Relaxed structures from a DFT study of these cases:
- a 2-atom Re cluster on bare monoclinic HfO2(-111)
- a single Re adatom on bare monoclinic HfO2(-111)
- a 3-atom Re cluster on bare monoclinic HfO2(-111)
- a 4-atom Re cluster on bare monoclinic HfO2(-111)
- a 5-atom Re cluster on bare monoclinic HfO2(-111)
- a 6-atom Re cluster on bare monoclinic HfO2(-111)

They can include metastable forms and reference structures, such as a clean host or a free molecule. Learned potentials proposed many of the starting structures, and made any amorphous part.

A slab (Hf36O72Re, net moment 3 μB), relaxed in r2SCAN+rVV10 with the first 36 atoms held:
109
Lattice="11.8704 0 0 -4.9449 11.0328 0 0 0 27.3" pbc="T T F"
O 7.924 3.174 2
O 2.319 6.852 2
O -3.286 10.529 2
O 10.59 0.416 2.448
O 4.985 4.093 2.448
O -0.62 7.771 2.448
O 4.385 0.5 2.553
O -1.22 4.177 2.553
O 5.045 7.855 2.553
O 8.164 0.628 2.949
Hf 9.442 2.306 2.904
O 2.559 4.306 2.949
Hf 3.837 5.984 2.904
O -3.046 7.983 2.949
Hf -1.768 9.662 2.904
O 1.771 1.988 3.136
O 8.036 5.665 3.136
O 2.431 9.343 3.136
Hf 3.79 2.556 3.16
Hf -1.815 6.234 3.16
Hf 4.451 9.911 3.16
Hf 6.25 0.095 3.445
Hf 0.579 0.316 3.425
Hf 0.645 3.772 3.445
Hf 6.844 3.994 3.425
Hf 6.91 7.45 3.445
Hf 1.239 7.671 3.425
O 5.826 2.098 3.943
O 0.221 5.776 3.943
O 6.486 9.454 3.943
O -0.571 2.208 4.154
O 5.695 5.886 4.154
O 0.09 9.564 4.154
O 8.513 3.06 4.492
O 2.908 6.738 4.492
O -2.697 10.416 4.492
O 3.718 2.867 5.125
O -1.874 6.559 5.138
O 4.396 10.233 5.133
O 6.627 0.152 5.501
O 1.023 3.851 5.492
O 7.296 7.536 5.508
O 0.234 0.259 5.738
O 6.493 3.95 5.721
O 0.892 7.62 5.732
Hf 5.489 2.026 6.033
Hf -0.127 5.702 6.035
Hf 6.141 9.386 6.053
O -1.374 4.106 6.243
O 4.879 7.78 6.22
O 4.232 0.424 6.279
Hf -0.28 2.236 6.289
Hf 5.978 5.913 6.271
Hf 0.369 9.591 6.284
Hf 8.54 3.532 6.497
O 4.018 5.357 6.534
Hf 2.937 7.198 6.475
O -1.583 9.026 6.542
Hf -2.673 10.884 6.507
O 9.653 1.676 6.551
Hf 8.399 0.095 6.746
Hf 2.757 3.755 6.729
Hf -2.84 7.429 6.753
O 1.752 1.832 7.066
O 8.033 5.513 7.053
O 2.417 9.185 7.069
O 7.238 1.926 7.205
O 1.6 5.58 7.277
O -3.98 9.279 7.307
O 4.502 2.973 7.59
O -1.07 6.6 7.655
O 5.182 10.236 7.652
O -0.31 2.626 8.33
O 5.997 6.329 8.291
O 0.35 9.874 8.358
O 8.819 3.569 8.639
O 3.17 7.203 8.579
O -2.361 10.913 8.651
O 2.406 3.66 8.839
O 3.117 11.026 8.809
O -3.168 7.346 8.855
Hf 2.132 9.049 9.248
Hf 7.509 2.055 9.334
Hf 1.979 5.668 9.335
O 5.536 1.43 9.418
Hf 1.376 1.767 9.39
Hf 7.678 5.438 9.359
Hf -3.593 9.347 9.367
Hf 4.41 3.2 9.576
Hf -1.142 6.897 9.634
O 0.24 0.079 9.737
O 6.419 3.785 9.699
Hf 5.136 10.492 9.7
O 0.058 5.136 9.777
O 0.904 7.476 9.789
O 6.37 8.775 9.842
Hf -1.221 3.464 9.91
Hf 5.074 7.067 9.886
Hf -0.527 10.834 9.868
O 3.837 5.276 10.223
O -2.336 5.367 10.349
O 3.931 8.851 10.268
O -1.706 8.955 10.273
O 3.263 1.663 10.373
O 9.396 1.658 10.426
O 0.327 2.633 10.805
O 6.613 6.258 10.793
O 1.296 10.224 10.826
Re 7.925 0.353 11.293

A slab (Hf36O72Re, net moment 1 μB), relaxed in r2SCAN+rVV10 with the first 36 atoms held:
109
Lattice="11.8704 0 0 -4.9449 11.0328 0 0 0 27.3" pbc="T T F"
O 7.924 3.174 2
O 2.319 6.852 2
O -3.286 10.529 2
O 10.59 0.416 2.448
O 4.985 4.093 2.448
O -0.62 7.771 2.448
O 4.385 0.5 2.553
O -1.22 4.177 2.553
O 5.045 7.855 2.553
O 8.164 0.628 2.949
Hf 9.442 2.306 2.904
O 2.559 4.306 2.949
Hf 3.837 5.984 2.904
O -3.046 7.983 2.949
Hf -1.768 9.662 2.904
O 1.771 1.988 3.136
O 8.036 5.665 3.136
O 2.431 9.343 3.136
Hf 3.79 2.556 3.16
Hf -1.815 6.234 3.16
Hf 4.451 9.911 3.16
Hf 6.25 0.095 3.445
Hf 0.579 0.316 3.425
Hf 0.645 3.772 3.445
Hf 6.844 3.994 3.425
Hf 6.91 7.45 3.445
Hf 1.239 7.671 3.425
O 5.826 2.098 3.943
O 0.221 5.776 3.943
O 6.486 9.454 3.943
O -0.571 2.208 4.154
O 5.695 5.886 4.154
O 0.09 9.564 4.154
O 8.513 3.06 4.492
O 2.908 6.738 4.492
O -2.697 10.416 4.492
O 3.737 2.907 5.139
O -1.862 6.604 5.116
O 4.409 10.277 5.127
O 6.644 0.188 5.496
O 1.041 3.853 5.498
O 7.299 7.542 5.496
O 0.232 0.281 5.728
O 6.489 3.943 5.736
O 0.884 7.627 5.74
Hf 5.485 2.032 6.032
Hf -0.117 5.703 6.048
Hf 6.15 9.381 6.026
O -1.401 4.101 6.122
O 4.215 0.431 6.163
O 4.871 7.792 6.166
Hf -0.283 2.262 6.272
Hf 5.979 5.931 6.274
Hf 0.375 9.605 6.285
Hf 8.544 3.554 6.496
Hf 2.927 7.2 6.485
Hf -2.667 10.914 6.49
O 9.66 1.682 6.617
O 4.049 5.35 6.589
O -1.545 9.032 6.633
Hf 8.382 0.099 6.727
Hf -2.827 7.427 6.732
Hf 2.762 3.773 6.764
O 8.011 5.523 7.034
O 2.445 9.201 7.018
O 1.752 1.853 7.064
O 7.221 1.92 7.283
O 1.627 5.597 7.267
O -3.976 9.307 7.254
O -1.185 6.445 7.616
O 5.174 10.227 7.639
O 4.515 2.86 7.667
O -0.218 2.892 8.271
O 6.024 6.458 8.279
O 0.478 10.206 8.289
O 8.833 3.581 8.601
O 3.292 7.29 8.6
O -2.319 10.966 8.602
O 8.063 0.019 8.841
O -3.214 7.397 8.833
O 2.452 3.712 8.873
O 0.747 7.557 9.06
Hf 2.202 9.111 9.222
Hf 1.437 1.853 9.338
Hf 7.624 2.015 9.329
Hf 7.675 5.467 9.318
Hf -3.61 9.405 9.299
Hf 2.079 5.755 9.39
O 0.233 0.183 9.524
Hf 4.488 3.233 9.631
O 6.492 3.783 9.6
Hf -1.225 6.939 9.621
Hf 5.161 10.624 9.598
Hf -0.563 10.832 9.837
Hf -1.178 3.526 9.883
Hf 5.111 7.174 9.895
O 6.395 8.889 9.894
O 5.756 1.422 9.97
O 0.174 5.352 10.095
O 9.516 1.663 10.207
O 3.995 5.27 10.168
O -1.793 9.061 10.225
O 3.291 1.676 10.322
O -2.35 5.333 10.297
O 3.988 9.091 10.304
O 0.342 2.645 10.766
O 6.634 6.29 10.769
O 0.919 9.632 10.852
Re 0.875 7.652 11.078

A slab (Hf36O72Re, net moment 1 μB), relaxed in r2SCAN+rVV10 with the first 36 atoms held:
109
Lattice="11.8704 0 0 -4.9449 11.0328 0 0 0 27.3" pbc="T T F"
O 7.924 3.174 2
O 2.319 6.852 2
O -3.286 10.529 2
O 10.59 0.416 2.448
O 4.985 4.093 2.448
O -0.62 7.771 2.448
O 4.385 0.5 2.553
O -1.22 4.177 2.553
O 5.045 7.855 2.553
O 8.164 0.628 2.949
Hf 9.442 2.306 2.904
O 2.559 4.306 2.949
Hf 3.837 5.984 2.904
O -3.046 7.983 2.949
Hf -1.768 9.662 2.904
O 1.771 1.988 3.136
O 8.036 5.665 3.136
O 2.431 9.343 3.136
Hf 3.79 2.556 3.16
Hf -1.815 6.234 3.16
Hf 4.451 9.911 3.16
Hf 6.25 0.095 3.445
Hf 0.579 0.316 3.425
Hf 0.645 3.772 3.445
Hf 6.844 3.994 3.425
Hf 6.91 7.45 3.445
Hf 1.239 7.671 3.425
O 5.826 2.098 3.943
O 0.221 5.776 3.943
O 6.486 9.454 3.943
O -0.571 2.208 4.154
O 5.695 5.886 4.154
O 0.09 9.564 4.154
O 8.513 3.06 4.492
O 2.908 6.738 4.492
O -2.697 10.416 4.492
O 3.744 2.927 5.115
O -1.857 6.6 5.127
O 4.397 10.263 5.139
O 6.647 0.176 5.498
O 1.034 3.864 5.495
O 7.304 7.544 5.496
O 0.224 0.265 5.736
O 6.49 3.949 5.741
O 0.892 7.637 5.728
Hf 5.489 2.026 6.048
Hf -0.115 5.704 6.026
Hf 6.145 9.387 6.032
O 4.205 0.424 6.121
O -1.394 4.115 6.165
O 4.875 7.787 6.163
Hf -0.287 2.253 6.273
Hf 5.98 5.927 6.285
Hf 0.377 9.618 6.273
Hf 8.533 3.523 6.485
Hf 2.938 7.237 6.49
Hf -2.666 10.91 6.495
O 9.654 1.672 6.588
O 4.06 5.355 6.636
O -1.551 9.037 6.618
Hf 2.779 3.749 6.731
Hf -2.828 7.454 6.727
Hf 8.368 0.096 6.764
O 1.747 1.845 7.032
O 8.051 5.525 7.018
O 2.41 9.209 7.065
O 7.233 1.919 7.267
O 1.629 5.63 7.253
O -3.99 9.274 7.283
O 4.419 2.764 7.615
O -1.092 6.548 7.639
O 5.175 10.214 7.668
O -0.239 2.781 8.277
O 6.085 6.534 8.288
O 0.441 10.251 8.272
O 8.902 3.615 8.598
O 3.287 7.289 8.603
O -2.38 10.937 8.599
O 2.39 3.72 8.832
O -3.143 7.376 8.844
O 8.057 0.036 8.873
O 6.353 3.884 9.049
Hf 7.808 5.434 9.224
Hf 1.411 1.789 9.316
Hf 1.997 5.729 9.297
Hf 2.097 9.21 9.339
Hf -3.588 9.372 9.328
Hf 7.687 2.08 9.389
O 0.894 7.539 9.526
O 0.226 0.106 9.599
Hf 4.382 3.264 9.619
Hf -1.103 6.944 9.597
Hf 5.147 10.589 9.631
Hf 5.045 7.154 9.838
Hf -1.153 3.496 9.894
O 0.13 5.212 9.89
Hf -0.524 10.875 9.885
O 6.416 8.778 9.971
O 5.79 1.693 10.114
O 9.601 1.593 10.169
O 3.812 5.382 10.223
O -1.692 9.026 10.208
O 3.26 1.653 10.292
O -2.275 5.414 10.305
O 3.951 9.033 10.322
O 0.372 2.614 10.767
O 1.004 10.004 10.767
O 6.522 5.952 10.851
Re 6.48 3.966 11.067

A slab (Hf36O72Re, net moment 1 μB), relaxed in r2SCAN+rVV10 with the first 36 atoms held:
109
Lattice="11.8704 0 0 -4.9449 11.0328 0 0 0 27.3" pbc="T T F"
O 7.924 3.174 2
O 2.319 6.852 2
O -3.286 10.529 2
O 10.59 0.416 2.448
O 4.985 4.093 2.448
O -0.62 7.771 2.448
O 4.385 0.5 2.553
O -1.22 4.177 2.553
O 5.045 7.855 2.553
O 8.164 0.628 2.949
Hf 9.442 2.306 2.904
O 2.559 4.306 2.949
Hf 3.837 5.984 2.904
O -3.046 7.983 2.949
Hf -1.768 9.662 2.904
O 1.771 1.988 3.136
O 8.036 5.665 3.136
O 2.431 9.343 3.136
Hf 3.79 2.556 3.16
Hf -1.815 6.234 3.16
Hf 4.451 9.911 3.16
Hf 6.25 0.095 3.445
Hf 0.579 0.316 3.425
Hf 0.645 3.772 3.445
Hf 6.844 3.994 3.425
Hf 6.91 7.45 3.445
Hf 1.239 7.671 3.425
O 5.826 2.098 3.943
O 0.221 5.776 3.943
O 6.486 9.454 3.943
O -0.571 2.208 4.154
O 5.695 5.886 4.154
O 0.09 9.564 4.154
O 8.513 3.06 4.492
O 2.908 6.738 4.492
O -2.697 10.416 4.492
O 3.735 2.909 5.126
O -1.856 6.58 5.129
O 4.393 10.28 5.13
O 6.646 0.174 5.497
O 1.029 3.859 5.494
O 7.302 7.523 5.495
O 0.236 0.274 5.727
O 6.487 3.942 5.734
O 0.899 7.632 5.742
Hf 5.497 2.018 6.041
Hf -0.117 5.698 6.031
Hf 6.129 9.395 6.033
O 4.215 0.428 6.166
O -1.407 4.117 6.199
O 4.873 7.785 6.156
Hf -0.287 2.248 6.269
Hf 5.98 5.923 6.272
Hf 0.389 9.609 6.278
Hf 8.515 3.512 6.506
Hf 2.941 7.238 6.5
Hf -2.661 10.886 6.48
O 9.66 1.689 6.601
O 4.042 5.357 6.596
O -1.55 9.021 6.6
Hf 2.77 3.77 6.728
Hf -2.838 7.429 6.724
Hf 8.385 0.103 6.789
O 1.777 1.828 7.045
O 8.029 5.498 7.053
O 2.433 9.222 7.08
O -3.975 9.273 7.245
O 7.212 1.915 7.275
O 1.615 5.606 7.272
O 4.47 2.868 7.636
O 5.16 10.218 7.622
O -1.081 6.537 7.657
O -0.159 2.844 8.239
O 6.03 6.477 8.272
O 0.429 10.152 8.278
O 3.25 7.25 8.598
O -2.338 10.946 8.604
O 8.824 3.533 8.679
O 2.407 3.704 8.841
O -3.171 7.382 8.799
O 8.121 0.087 8.929
Hf 1.423 1.736 9.238
Hf 7.652 5.489 9.331
Hf 2.018 5.721 9.317
Hf -3.587 9.351 9.291
O 0.251 0.084 9.37
Hf 2.101 9.188 9.355
Hf 7.515 2.041 9.491
O 6.405 3.844 9.511
O 0.894 7.528 9.541
Hf 4.405 3.256 9.6
Hf -1.119 6.992 9.604
Hf -1.226 3.706 9.711
Hf 5.19 10.497 9.667
O 5.6 1.521 9.831
Hf 5.07 7.147 9.886
O 6.428 8.814 9.937
Hf -0.532 10.849 9.867
O 0.163 5.226 10.004
O 3.863 5.307 10.226
O -1.72 8.973 10.207
O 3.178 1.714 10.335
O -2.331 5.467 10.256
O 3.936 8.964 10.34
O 0.044 2.31 10.773
O 6.589 6.253 10.776
O 0.987 9.981 10.767
Re 10.124 1.689 11.315
O 8.294 1.869 11.337

A slab (Hf36O72Re, net moment 1 μB), relaxed in PBEsol with the first 36 atoms held:
109
Lattice="11.8704 0 0 -4.9449 11.0328 0 0 0 27.3" pbc="T T F"
O 7.924 3.174 2
O 2.319 6.852 2
O -3.286 10.529 2
O 10.59 0.416 2.448
O 4.985 4.093 2.448
O -0.62 7.771 2.448
O 4.385 0.5 2.553
O -1.22 4.177 2.553
O 5.045 7.855 2.553
O 8.164 0.628 2.949
Hf 9.442 2.306 2.904
O 2.559 4.306 2.949
Hf 3.837 5.984 2.904
O -3.046 7.983 2.949
Hf -1.768 9.662 2.904
O 1.771 1.988 3.136
O 8.036 5.665 3.136
O 2.431 9.343 3.136
Hf 3.79 2.556 3.16
Hf -1.815 6.234 3.16
Hf 4.451 9.911 3.16
Hf 6.25 0.095 3.445
Hf 0.579 0.316 3.425
Hf 0.645 3.772 3.445
Hf 6.844 3.994 3.425
Hf 6.91 7.45 3.445
Hf 1.239 7.671 3.425
O 5.826 2.098 3.943
O 0.221 5.776 3.943
O 6.486 9.454 3.943
O -0.571 2.208 4.154
O 5.695 5.886 4.154
O 0.09 9.564 4.154
O 8.513 3.06 4.492
O 2.908 6.738 4.492
O -2.697 10.416 4.492
O 3.732 2.901 5.139
O -1.863 6.598 5.116
O 4.407 10.273 5.128
O 6.64 0.189 5.494
O 1.037 3.852 5.497
O 7.298 7.542 5.494
O 0.233 0.28 5.725
O 6.489 3.939 5.733
O 0.884 7.625 5.737
Hf 5.477 2.026 6.025
Hf -0.119 5.698 6.041
Hf 6.147 9.374 6.019
O -1.405 4.097 6.126
O 4.21 0.428 6.166
O 4.87 7.787 6.166
Hf -0.285 2.263 6.272
Hf 5.98 5.931 6.27
Hf 0.377 9.605 6.283
Hf 8.536 3.547 6.492
Hf 2.921 7.197 6.486
Hf -2.675 10.911 6.49
O 9.656 1.68 6.615
O 4.049 5.348 6.584
O -1.548 9.034 6.631
Hf 8.38 0.096 6.732
Hf -2.825 7.427 6.734
Hf 2.762 3.776 6.769
O 8.01 5.519 7.03
O 2.442 9.203 7.015
O 1.739 1.854 7.073
O 7.213 1.909 7.281
O 1.628 5.591 7.263
O -3.977 9.304 7.251
O -1.184 6.444 7.609
O 5.175 10.227 7.634
O 4.511 2.862 7.662
O -0.237 2.889 8.279
O 6.028 6.449 8.275
O 0.478 10.208 8.287
O 8.809 3.57 8.595
O 3.311 7.292 8.588
O -2.327 10.965 8.604
O 8.071 0.018 8.849
O -3.218 7.39 8.832
O 2.447 3.71 8.876
O 0.752 7.558 9.017
Hf 2.201 9.105 9.225
Hf 1.432 1.852 9.339
Hf 7.606 2.012 9.32
Hf 7.678 5.458 9.305
Hf -3.608 9.403 9.293
Hf 2.097 5.766 9.387
O 0.231 0.178 9.548
Hf 4.48 3.226 9.625
O 6.483 3.777 9.604
Hf -1.217 6.942 9.611
Hf 5.164 10.603 9.59
Hf -0.563 10.82 9.837
Hf -1.223 3.467 9.892
Hf 5.114 7.162 9.891
O 6.394 8.883 9.887
O 5.746 1.42 9.972
O 9.512 1.677 10.211
O 4.003 5.269 10.166
O 0.241 5.465 10.227
O -1.798 9.052 10.218
O 3.287 1.672 10.317
O -2.318 5.306 10.26
O 3.995 9.08 10.303
O 0.338 2.656 10.765
O 6.645 6.28 10.76
O 0.895 9.605 10.847
Re 0.881 7.612 11.02

A slab (Hf36O72Re, net moment 1 μB), relaxed in rev-vdW-DF2 with the first 36 atoms held:
109
Lattice="11.8704 0 0 -4.9449 11.0328 0 0 0 27.3" pbc="T T F"
O 7.924 3.174 2
O 2.319 6.852 2
O -3.286 10.529 2
O 10.59 0.416 2.448
O 4.985 4.093 2.448
O -0.62 7.771 2.448
O 4.385 0.5 2.553
O -1.22 4.177 2.553
O 5.045 7.855 2.553
O 8.164 0.628 2.949
Hf 9.442 2.306 2.904
O 2.559 4.306 2.949
Hf 3.837 5.984 2.904
O -3.046 7.983 2.949
Hf -1.768 9.662 2.904
O 1.771 1.988 3.136
O 8.036 5.665 3.136
O 2.431 9.343 3.136
Hf 3.79 2.556 3.16
Hf -1.815 6.234 3.16
Hf 4.451 9.911 3.16
Hf 6.25 0.095 3.445
Hf 0.579 0.316 3.425
Hf 0.645 3.772 3.445
Hf 6.844 3.994 3.425
Hf 6.91 7.45 3.445
Hf 1.239 7.671 3.425
O 5.826 2.098 3.943
O 0.221 5.776 3.943
O 6.486 9.454 3.943
O -0.571 2.208 4.154
O 5.695 5.886 4.154
O 0.09 9.564 4.154
O 8.513 3.06 4.492
O 2.908 6.738 4.492
O -2.697 10.416 4.492
O -1.867 6.603 5.13
O 4.403 10.276 5.141
O 3.732 2.905 5.154
O 6.647 0.19 5.509
O 1.044 3.854 5.511
O 7.301 7.544 5.508
O 0.229 0.278 5.745
O 6.486 3.939 5.753
O 0.881 7.623 5.758
Hf 5.482 2.031 6.048
Hf 6.147 9.38 6.041
O -1.407 4.097 6.14
Hf -0.121 5.701 6.064
O 4.21 0.428 6.184
O 4.866 7.788 6.186
Hf -0.281 2.264 6.295
Hf 5.98 5.933 6.296
Hf 0.377 9.607 6.306
Hf 8.536 3.544 6.518
Hf 2.919 7.191 6.505
Hf -2.675 10.905 6.511
O 9.659 1.677 6.642
O 4.048 5.344 6.609
O -1.547 9.029 6.654
Hf 8.38 0.091 6.759
Hf 2.761 3.765 6.796
Hf -2.827 7.42 6.762
O 2.439 9.197 7.049
O 1.745 1.848 7.096
O 8.006 5.518 7.062
O 7.213 1.91 7.321
O 1.619 5.588 7.302
O -3.984 9.3 7.288
O 4.517 2.85 7.705
O -1.184 6.436 7.653
O 5.174 10.215 7.678
O -0.226 2.892 8.316
O 6.015 6.45 8.321
O 0.467 10.193 8.333
O 8.83 3.576 8.636
O 3.296 7.286 8.634
O -2.318 10.962 8.64
O 8.061 0.01 8.887
O 2.449 3.702 8.918
O -3.224 7.389 8.874
O 0.74 7.544 9.107
Hf 2.196 9.099 9.271
Hf -3.617 9.4 9.345
Hf 1.432 1.845 9.389
Hf 7.62 2.008 9.379
Hf 7.67 5.458 9.365
Hf 2.08 5.75 9.438
O 0.223 0.178 9.573
Hf 4.481 3.219 9.684
O 6.485 3.774 9.656
Hf -1.235 6.934 9.675
Hf 5.152 10.613 9.651
Hf -1.187 3.514 9.945
Hf -0.57 10.816 9.898
O 5.754 1.407 10.034
Hf 5.104 7.162 9.955
O 6.39 8.881 9.96
O 3.99 5.261 10.236
O 0.182 5.362 10.191
O 9.509 1.661 10.274
O -1.81 9.052 10.291
O 3.283 1.663 10.391
O -2.355 5.322 10.36
O 3.979 9.079 10.374
O 0.343 2.637 10.832
O 6.636 6.278 10.832
O 0.909 9.598 10.917
Re 0.875 7.61 11.13

A slab (Hf36O72Re2, net moment 2 μB), relaxed in r2SCAN+rVV10 with the first 36 atoms held:
110
Lattice="11.8704 0 0 -4.9449 11.0328 0 0 0 27.3" pbc="T T F"
O 7.924 3.174 2
O 2.319 6.852 2
O -3.286 10.529 2
O 10.59 0.416 2.448
O 4.985 4.093 2.448
O -0.62 7.771 2.448
O 4.385 0.5 2.553
O -1.22 4.177 2.553
O 5.045 7.855 2.553
O 8.164 0.628 2.949
Hf 9.442 2.306 2.904
O 2.559 4.306 2.949
Hf 3.837 5.984 2.904
O -3.046 7.983 2.949
Hf -1.768 9.662 2.904
O 1.771 1.988 3.136
O 8.036 5.665 3.136
O 2.431 9.343 3.136
Hf 3.79 2.556 3.16
Hf -1.815 6.234 3.16
Hf 4.451 9.911 3.16
Hf 6.25 0.095 3.445
Hf 0.579 0.316 3.425
Hf 0.645 3.772 3.445
Hf 6.844 3.994 3.425
Hf 6.91 7.45 3.445
Hf 1.239 7.671 3.425
O 5.826 2.098 3.943
O 0.221 5.776 3.943
O 6.486 9.454 3.943
O -0.571 2.208 4.154
O 5.695 5.886 4.154
O 0.09 9.564 4.154
O 8.513 3.06 4.492
O 2.908 6.738 4.492
O -2.697 10.416 4.492
O 3.735 2.909 5.124
O -1.862 6.575 5.128
O 4.396 10.264 5.136
O 6.638 0.168 5.499
O 1.035 3.861 5.498
O 7.3 7.535 5.495
O 0.227 0.266 5.736
O 6.491 3.95 5.736
O 0.893 7.625 5.731
Hf -0.113 5.695 6.03
Hf 6.138 9.388 6.031
Hf 5.488 2.031 6.058
O 4.215 0.423 6.188
O -1.391 4.109 6.19
O 4.875 7.788 6.175
Hf -0.281 2.252 6.279
Hf 5.976 5.923 6.279
Hf 0.379 9.601 6.269
Hf 8.531 3.51 6.49
Hf 2.935 7.231 6.492
Hf -2.671 10.899 6.491
O 9.656 1.673 6.592
O 4.048 5.362 6.609
O -1.572 9.029 6.565
Hf 2.785 3.747 6.749
Hf -2.828 7.447 6.72
Hf 8.362 0.097 6.763
O 1.756 1.84 7.047
O 8.042 5.511 7.03
O 2.42 9.209 7.063
O 7.231 1.922 7.26
O 1.625 5.614 7.272
O -3.999 9.266 7.277
O 4.459 2.84 7.63
O -1.077 6.573 7.64
O 5.175 10.224 7.66
O -0.238 2.761 8.285
O 6.062 6.477 8.289
O 0.378 10.041 8.287
O 8.873 3.627 8.626
O 3.257 7.277 8.607
O -2.397 10.902 8.599
O -3.165 7.351 8.823
O 8.045 0.027 8.867
O 2.414 3.697 8.862
Hf 7.809 5.437 9.228
Hf 1.397 1.777 9.338
O 6.363 3.856 9.273
Hf 2.001 5.716 9.318
Hf -3.619 9.345 9.323
Hf 7.694 2.046 9.431
Hf 2.075 9.188 9.363
O 0.224 0.093 9.621
Hf -1.105 6.929 9.606
O 0.907 7.506 9.648
Hf 5.136 10.582 9.625
Hf 4.38 3.229 9.667
O 5.656 1.434 9.754
Hf 5.042 7.152 9.837
Hf -0.598 10.794 9.845
Hf -1.156 3.49 9.895
O 0.115 5.184 9.85
O 6.386 8.778 9.927
O 9.634 1.583 10.132
O 3.824 5.368 10.236
O -1.749 8.962 10.227
O 3.234 1.617 10.331
O -2.287 5.422 10.319
O 3.937 9.03 10.329
O 0.364 2.613 10.78
O 6.536 6.06 10.837
O 0.979 10.021 10.794
Re 6.448 4.033 11.339
Re 6.344 1.853 11.751

A slab (Hf36O72Re2, net moment 2 μB), relaxed in r2SCAN+rVV10 with the first 36 atoms held:
110
Lattice="11.8704 0 0 -4.9449 11.0328 0 0 0 27.3" pbc="T T F"
O 7.924 3.174 2
O 2.319 6.852 2
O -3.286 10.529 2
O 10.59 0.416 2.448
O 4.985 4.093 2.448
O -0.62 7.771 2.448
O 4.385 0.5 2.553
O -1.22 4.177 2.553
O 5.045 7.855 2.553
O 8.164 0.628 2.949
Hf 9.442 2.306 2.904
O 2.559 4.306 2.949
Hf 3.837 5.984 2.904
O -3.046 7.983 2.949
Hf -1.768 9.662 2.904
O 1.771 1.988 3.136
O 8.036 5.665 3.136
O 2.431 9.343 3.136
Hf 3.79 2.556 3.16
Hf -1.815 6.234 3.16
Hf 4.451 9.911 3.16
Hf 6.25 0.095 3.445
Hf 0.579 0.316 3.425
Hf 0.645 3.772 3.445
Hf 6.844 3.994 3.425
Hf 6.91 7.45 3.445
Hf 1.239 7.671 3.425
O 5.826 2.098 3.943
O 0.221 5.776 3.943
O 6.486 9.454 3.943
O -0.571 2.208 4.154
O 5.695 5.886 4.154
O 0.09 9.564 4.154
O 8.513 3.06 4.492
O 2.908 6.738 4.492
O -2.697 10.416 4.492
O 3.726 2.902 5.121
O -1.865 6.559 5.131
O 4.398 10.262 5.135
O 6.635 0.164 5.498
O 1.03 3.86 5.498
O 7.302 7.53 5.497
O 0.228 0.264 5.737
O 6.494 3.952 5.731
O 0.892 7.617 5.732
Hf -0.113 5.692 6.033
Hf 6.141 9.386 6.032
Hf 5.483 2.031 6.054
O 4.221 0.421 6.216
O -1.389 4.106 6.224
O 4.876 7.789 6.181
Hf -0.278 2.246 6.279
Hf 5.976 5.919 6.278
Hf 0.38 9.593 6.271
Hf 8.53 3.5 6.495
Hf 2.934 7.226 6.488
O -1.579 9.025 6.54
Hf -2.671 10.896 6.497
O 9.657 1.668 6.582
O 4.044 5.369 6.593
Hf -2.826 7.447 6.721
Hf 8.36 0.096 6.756
Hf 2.784 3.75 6.751
O 8.051 5.497 7.044
O 1.754 1.841 7.055
O 2.43 9.205 7.052
O 7.232 1.925 7.245
O 1.626 5.603 7.287
O -3.996 9.268 7.281
O 4.466 2.887 7.6
O -1.066 6.588 7.641
O 5.172 10.229 7.657
O -0.258 2.719 8.298
O 6.062 6.471 8.289
O 0.354 9.939 8.294
O 3.246 7.266 8.606
O -2.391 10.9 8.606
O 8.815 3.573 8.664
O -3.165 7.348 8.819
O 8.025 0.024 8.857
O 2.424 3.672 8.879
Hf 7.807 5.444 9.226
O 6.349 3.868 9.307
Hf 2.015 5.69 9.337
Hf -3.601 9.344 9.331
Hf 1.392 1.762 9.355
Hf 7.601 2.002 9.445
Hf 2.064 9.159 9.351
O 5.609 1.417 9.548
O 0.223 0.087 9.639
Hf -1.096 6.924 9.608
Hf 5.136 10.579 9.62
Hf 4.386 3.131 9.66
O 0.924 7.468 9.707
O 0.113 5.15 9.828
Hf 5.027 7.177 9.818
Hf -1.173 3.471 9.891
O 6.384 8.784 9.907
Hf -0.55 10.813 9.854
O 9.575 1.554 10.185
O -1.745 8.937 10.232
O -2.287 5.408 10.302
O 3.858 5.369 10.254
O 3.939 9.031 10.319
O 3.219 1.59 10.377
O 0.337 2.597 10.792
O 1.011 10.021 10.779
O 6.548 6.156 10.856
Re 6.39 4.2 11.323
Re 7.281 2.449 12.248
